Q: What does non-SCC DFTB+LJ (tight binding) give for h-BN ([11-20] axis strained uniaxially by +2.4%) (remark: doubtful)?
A: The mh* (harmonic average over directions) is 0.989 m_e.

Task: estimate the DFT (PBEsol) result for BaPbSn2O6 [P4/mmm, No. 123] (remark: doubtful).
Answer: mh* (harmonic average over directions) 1.461 m_e

Task: estimate the DFT (PBEsol) result for ScPb2TaO6 [Pmm2, No. 25] (under biaxial strain of +2% in the (001) plane).
Answer: mh* (harmonic average over directions) 0.706 m_e, strain-induced change in total energy 9.178 meV/atom and average in-plane stress (σxx + σyy)/2 (tensile > 0) 5.511 GPa

Task: estimate the DFT (PBE) result for Na2SrCdSb2 [Pmc2_1, No. 26] (remark: doubtful: the gap is so narrow that the bands may be inverted).
Answer: mh* (harmonic average over directions) 0.128 m_e

Q: What does PBE+D3(BJ) give for CaZnO2 [P-4m2, No. 115]?
A: The mh* (harmonic average over directions) is 1.885 m_e.

Task: estimate the optB88-vdW result for Mg5Zn2O7 [R-3m, No. 166] ([11-20] axis strained uniaxially by -1.5%).
Answer: mh* (harmonic average over directions) 1.125 m_e

Q: What does DFT (PBEsol) give for Hf2N2O [Cm, No. 8]?
A: The mh* (harmonic average over directions) is 1.257 m_e.

Q: What does DFT-LDA give for NiO2 [R-3m, No. 166] (under biaxial strain of -1.2% in the (0001) plane)?
A: The mh* (harmonic average over directions) is 3.266 m_e, the strain-induced change in total energy is 4.015 meV/atom and the average in-plane stress (σxx + σyy)/2 (tensile > 0) is -5.376 GPa.

Task: estimate the GLLB-SC result for BaSr2MgGe2O8 [P-3m1, No. 164] (under biaxial strain of -1.5% in the (0001) plane) (remark: doubtful).
Answer: mh* (harmonic average over directions) 2.078 m_e

Q: What does r2SCAN+rVV10 give for barium monoferrite (BaFe2S4) (under biaxial strain of +2.4% in the (001) plane)?
A: The mh* (harmonic average over directions) is 2.218 m_e and the largest on-site spin moment is 3.262 Bohr magnetons.

Task: estimate the optB88-vdW result for InGa3Se4 [Cm, No. 8] (under biaxial strain of +0.8% in the (100) plane).
Answer: mh* (harmonic average over directions) 0.160 m_e

Task: estimate the DFT (PBEsol) result for wurtzite GaP [P6_3mc, No. 186].
Answer: mh* (harmonic average over directions) 0.259 m_e
Measurements on GaP (cubic, F-43m) find a hole mass of 0.6 m_e.

Q: What does r2SCAN meta-GGA give for MgGeO3 [R32, No. 155] (remark: doubtful)?
A: The mh* (harmonic average over directions) is 2.569 m_e.

Task: estimate the DFT-LDA result for W2Mo2S3Te5 [Pm] (+1.5% uniaxial strain along [100], other dimensions held).
Answer: mh* (harmonic average over directions) 1.808 m_e

Q: What does DFT-LDA give for MgCdSnGeO6 [R3]?
A: The mh* (harmonic average over directions) is 1.968 m_e.

Task: estimate the GLLB-SC result for Ti2SnSiO8 [Pmmm, No. 47].
Answer: mh* (harmonic average over directions) 3.276 m_e

Task: estimate the DFT (PBEsol) result for HfZr3O8 [I-42m, No. 121] ((110) in-plane biaxial strain of +1.5%, no out-of-plane cell relaxation) (remark: doubtful).
Answer: mh* (harmonic average over directions) 1.233 m_e

Task: estimate the DFT-LDA result for Mg5CdO6 [C2/m, No. 12] (under biaxial strain of +1.5% in the (001) plane) (remark: doubtful).
Answer: mh* (harmonic average over directions) 1.264 m_e

Task: estimate the r2SCAN meta-GGA result for SnSi3O8 [Immm, No. 71].
Answer: mh* (harmonic average over directions) 1.351 m_e

Task: estimate the DFT (PBE) result for MgZnO2 [P3m1, No. 156] ([0001] axis strained uniaxially by -1%).
Answer: mh* (harmonic average over directions) 0.991 m_e

Task: estimate the AM05 result for LaYAl2O6 [I-42m] (remark: doubtful).
Answer: mh* (harmonic average over directions) 1.082 m_e

Q: What does GLLB-SC give for half-Heusler HfPtGe [F-43m, No. 216]?
A: The mh* (harmonic average over directions) is 0.280 m_e.

Task: estimate the r2SCAN meta-GGA result for SrGe2O5 [P-1, No. 2] (remark: doubtful).
Answer: mh* (harmonic average over directions) 2.788 m_e

Q: What does DFT (PBE) give for a 2D sheet of W2Se3Te (+2.25% in-plane uniaxial strain perpendicular to the shortest lattice vector) (remark: doubtful: the k-points may have missed a band edge, or a crossing of bands)?
A: The mh* (harmonic average over directions) is 0.441 m_e.

Q: What does DFT-LDA give for 4H-SiC [P6_3mc, No. 186]?
A: The mh* (harmonic average over directions) is 0.639 m_e.
As measured, SiC (P63mc) has a hole mass of 1 m_e (4H, 300 K).

Task: estimate the revTPSS result for ScIn2GaN4 [Cm, No. 8] (P = 5 GPa) (remark: doubtful).
Answer: mh* (harmonic average over directions) 1.221 m_e

Q: What does r2SCAN meta-GGA give for WMoO6 [Cmm2] (-1.5% uniaxial strain along [001]) (remark: doubtful)?
A: The mh* (harmonic average over directions) is 1.808 m_e.

Task: estimate the DFT (PBE) result for Ti2N2O [Cmc2_1, No. 36] (remark: doubtful).
Answer: mh* (harmonic average over directions) 1.794 m_e

Q: What does LAK give for BaSr2Hf3O9 [P-3m1, No. 164]?
A: The mh* (harmonic average over directions) is 1.264 m_e.

Q: What does DFT (PBEsol) give for SnCSi2O8 [C2] (remark: doubtful)?
A: The mh* (harmonic average over directions) is 3.396 m_e.

Task: estimate the AM05 result for RbLiTa2O6 [Fm-3m] (at 2.5 GPa) (remark: doubtful).
Answer: mh* (harmonic average over directions) 1.463 m_e

Q: What does DFT-LDA give for In4Te2SeS [Pm, No. 6]?
A: The mh* (harmonic average over directions) is 0.963 m_e.